HfZrTi$_2$As$_2$(100) surface in I4mm, 7.5 Å thick film
functional: DFT-r2SCAN
work function φ: 3.8 eV

Nb$_2$RhAl$_3$(10$\bar{1}$0) surface in P6$_3$/mmc, 13.5 Å thick film
functional: DFT-HSE06
calculated band-gap energy: 0.0 eV

Ca$_2$Ir$_3$ZnGa$_4$ in P$\bar{4}$m2, neutral Ir$_{\mathrm{Ca}}$, simulation box of 30 atoms
functional: DFT-r2SCAN
electronic density of states near the Fermi level (within about 0.4 eV): 0.430 states/eV per atom

K2MgC2O6 in R-3m, Al substituting for C, 1 in 8
functional: DFT-HSE06
remark: doubtful
total magnetic moment per cell: 1 μ_B

Rh in Fm-3m, Pb substituting for Rh, 1 in 27
functional: r2SCAN+rVV10
substitution energy: 0.9 eV

CoNi$_2$Zn(100) surface in I4/mmm, 7.1 Å thick film
functional: HSE12
remark: doubtful: the cells may be in different spin or electronic states, so their differences needn't come from the stated change
electronic density of states near the Fermi level (within about 0.2 eV): 0.221 states/eV per atom
spin polarization P close to the Fermi level: 18.65 %
largest on-site spin moment: 2.086 μ_B

NbMoW$_2$ in Imm2
functional: BLYP
remark: doubtful: it includes the strain energy of another functional's geometry
mixing enthalpy with respect to Immm NbMo$_3$ and Immm NbW$_3$: 10.09 meV atom⁻¹

ErMn2Si2 in I4/mmm
functional: DFT-PBEsol
E$_f$: -0.6 eV atom⁻¹

NaCaYF$_6$ in P3, neutral Va$_{\mathrm{F}}$ (next to 2 Ca, 8 F, 1 Na and 1 Y), 27-site supercell, all Δμ = 0 relative to the elemental phases
functional: DFT-PBEsol
energy of formation: 6.6 eV

Ta$_7$Ni$_6$(10$\bar{1}$1) surface in R$\bar{3}$m, 4.2 Å thick film
functional: DFT-HSE06
calculated band-gap energy: 0.0 eV

Ag5Cu in P4/mmm, (110) surface, 8.1 Å film
functional: DFT-r2SCAN
average nearest-neighbour interatomic distance: 2.739 Å
separation of the film's two opposite outermost atomic planes: 6.184 Å
shortest nearest-neighbor distance: 2.568 Å

Rb2WClI3Br2 in Cm
functional: optB88-vdW
calculated band-gap energy: 0.0 eV

PtSTe in C2/m, neutral S-on-Pt antisite, 36-atom cell, from the pure elements
functional: DFT-HSE06
remark: doubtful: it includes the strain energy of another functional's geometry
energy of formation: 3.0 eV

RhPt$_5$ in P4/mmm
functional: DFT-HSE06
electronic density of states near the Fermi level (within about 0.2 eV): 1.316 states/eV per atom

BaMgGa in P4/nmm, Si$_{\mathrm{Ga}}$, 1 out of 8
functional: DFT-PBEsol
electronic density of states near the Fermi level (within about 0.4 eV): 0.693 states/eV per atom

InAsS$_3$, two-dimensional structure
functional: DFT-HSE06
calculated largest eigenvalue gap in the neighborhood of the Fermi level: 1.669 eV
calculated HOMO-LUMO gap: 1.669 eV

Sc$_4$Cu$_5$Ag in Amm2
functional: DFT-HSE06
E$_f$: -0.2 eV atom⁻¹

PoSe$_3$(001) surface in Im$\bar{3}$m, 17.6 Å thick film
functional: DFT-PBEsol
surface energy: 0.3 J m⁻²

MgIr$_8$, film, in (110) orientation,, approximately 12 Å thick, {100} in cubic notation
functional: DFT-PBEsol
calculated band-gap energy: 0.0 eV

ScTiO in P4/nmm, Sn$_{\mathrm{Ti}}$, 1 out of 8
functional: PBEsol+DMFT
largest lasting magnetic moment of any d shell in the paramagnetic regime: 0.371 μ_B
largest instantaneous d-shell moment m$_{inst}$: 1.696 μ_B

BaAgBi in P$\bar{6}$m2, neutral Kr$_{\mathrm{i}}$, simulation box of 24 atoms
functional: DFT-HSE06
electronic density of states near the Fermi level (within about 0.4 eV): 0.090 states/eV per atom

In$_3$B$_2$PAs$_4$ in Imm2
functional: r2SCAN+SOC
remark: doubtful: the gap is so narrow that the bands may be crossed or inverted
calculated E$_g$ (direct): 0.023 eV

NiAs-type scandium monotelluride in P6$_3$/mmc, Mg$_{\mathrm{Sc}}$, doped with 25% magnesium
functional: DFT-HSE06
electronic density of states near the Fermi level (within about 0.4 eV): 0.431 states/eV per atom

Cs$_2$GeBr$_6$(110) surface in Fm$\bar{3}$m, 3.8 Å thick film
functional: DFT-HSE06
calculated band-gap energy: 2.7 eV

MoVS$_2$Se$_2$ in P$\bar{6}$m2, neutral Se$_{\mathrm{S}}$, 24-site supercell, all Δμ = 0 relative to the elemental phases
functional: r2SCAN-L
remark: doubtful: it includes the strain energy of another functional's geometry
energy of formation: 0.3 eV

KBiSSe in R3m, neutral Se-on-S antisite, 28-atom cell, from the pure elements
functional: r2SCAN+SOC
remark: doubtful: it includes the strain energy of another functional's geometry
energy of formation: 0.1 eV

Ca$_2$BN$_2$F in Pnma, Si$_{\mathrm{B}}$, 1 out of 8
functional: r2SCAN+rVV10
substitution energy: 3.1 eV

CmO$_2$ in Fm$\bar{3}$m, In$_{\mathrm{Cm}}$, 1 out of 8
functional: DFT-PBEsol
remark: doubtful
electronic density of states near the Fermi level (within about 0.4 eV): 0.610 states/eV per atom
spin polarization P close to the Fermi level: 99.99 %

TaTiV$_2$Si$_2$ in P4mm
functional: DFT-PBEsol
remark: doubtful
mixing enthalpy with respect to P4/nmm TaVSi and P4/nmm TiVSi: -16.12 meV atom⁻¹

In4GaAsSb4 in R3m
functional: HSEsol
calculated band-gap energy: 0.0 eV

RbBiF$_6$ (rubidium hexafluorobismuthate) in R$\bar{3}$, (11$\bar{2}$0) face, 3.9 Å thick film
functional: SevenNet-l3i5 (machine-learned potential)
surface energy: 0.1 J m⁻²

CsKCd$_2$P$_2$ in P$\bar{3}$m1, neutral Va$_{\mathrm{Cs}}$, simulation box of 24 atoms
functional: DFT-r2SCAN
average nearest-neighbor outward relaxation at the defect site: 0.006 Å
largest host-atom relaxation distance: 0.102 Å